Calculations on a Ti vacancy defect in hafnium titanium oxide (HfTiO4) (P2/c) with HSE06 yield a transition level ε(4+/3+) measured from the VBM of 0.98 eV, a transition level ε(4+/3+) measured down from the CBM of 3.84 eV, a transition level ε(0/4-) measured from the VBM of 2.21 eV and a transition level ε(0/4-) measured down from the CBM of 2.62 eV.

With r2SCAN, we obtain for the (100) surface plane of iron aluminum silicide (Fe5Al2Si) (I4/mmm) (Fe5Al2Si-terminated, with Fe5Al2Si beneath) an out-of-plane displacement of outer silicon atoms (positive away from the slab centre) of -0.10 angstrom and an out-of-plane displacement of outer aluminum atoms (positive away from the slab centre) of 0.02 angstrom.

With r2SCAN, we obtain for the (001) surface plane of manganese germanide (Mn3Ge5) (P-4n2) (terminated by half a plane of MnGe2, with Mn beneath) an out-of-plane displacement of outer manganese atoms (positive away from the slab centre) of -0.24 angstrom and an out-of-plane displacement of outer germanium atoms (positive away from the slab centre) of 0.16 angstrom.

With PBE0, we obtain for a Zn vacancy defect complexed with Ag incorporated on the Zn sublattice in zinc oxide (ZnO) a transition level ε(1+/0) measured from the VBM of 0.57 eV, a transition level ε(0/1-) measured from the VBM of 1.09 eV, a transition level ε(1-/2-) measured from the VBM of 1.56 eV and a transition level ε(2-/3-) measured from the VBM of 2.72 eV.

With HSE06, we obtain for a random mixed crystal of ScTa0.5Nb0.5O4 (P2/c) a calculated band gap Eg of 5.30 eV.

With r2SCAN+U, we obtain for thortveitite-type Mn2As2O7 a formation energy of -1.75 eV/atom.

With HSE06, we obtain for AgCu2PS4(112) (I-42m) (terminated by 2 S, with S beneath, from the bulk band edges) an electron affinity of 3.73 eV.

Calculations on the (21-30) surface of wurtzite InP (P63mc) (ending in InP over InP, from the bulk band edges) with HSE06 yield an IP of 5.51 eV. In the lab, InP (phase not stated) shows an ionisation energy of 5.69 eV (photothreshold).

Calculations on interstitial H in 3R-MoTe2 with r2SCAN+rVV10 with HSE06 band edges (remark: further charges may be stable) yield a transition level ε(1+/0) measured from the VBM of 1.21 eV and a transition level ε(1+/0) measured down from the CBM of 0.03 eV.

With CCSD(T) embedded in RPA+, we obtain for Cu diffusing interstitially in orthorhombic Si2N2O (net charge 0, unpaired electrons: 1) (remark: The program warned of lost_moment; The program warned of embedding_orbital_count_uncertain and lost_moment; this method missed its lab check) an E_mig for diffusion along [0 0 1] of 0.31 eV.

Calculations on the (110) surface plane of barium bismuth iridium oxide (Ba2BiIrO6) (P-1) (terminated by 2 O, with BiIr beneath and, on the other side, O-terminated, with 2 Ba beneath) with r2SCAN yield a γ_avg of 0.79 J/m2 and a tensile surface stress averaged over both faces and all in-plane directions of 0.0 N/m.

Calculations on a Mg interstitial in magnesium cadmium oxide (MgCdO2) (Cm) (in the growth regime where the defect forms most readily) with r2SCAN with HSE06 band edges (remark: further charges may be stable) yield an E_form at the VBM (q = +2) of -1.72 eV, an E_form at the VBM (q = +1) of 0.45 eV and an E_form at the VBM (q = 0) of 2.81 eV.

With r2SCAN with HSE06 band edges, we obtain for Pb incorporated on the Bi sublattice in NdBi2O4I (P4/mmm) (in the growth regime where the defect forms most readily) an E_form at the VBM (q = 0) of 1.04 eV and an E_form at the VBM (q = -1) of 1.42 eV.

Calculations on the (10-12) surface plane of molybdenum nitride (MoN2) (P63/mmc) (MoN2-terminated, with MoN2 beneath) with r2SCAN yield a direction-averaged surface stress (tensile positive) of 3.3 N/m.

Calculations on BaSi4O9 (P321) with r2SCAN yield a hull distance of 30 meV atom⁻¹, a cohesive energy of the solid of 6.39 eV/atom and a ρ of 3.98 g/cc.

Calculations on a neutral Cd vacancy in CdSiP2 (I-42d) (Cd-rich) with r2SCAN yield an energy of formation with atoms fixed at their unrelaxed positions of 3.65 eV.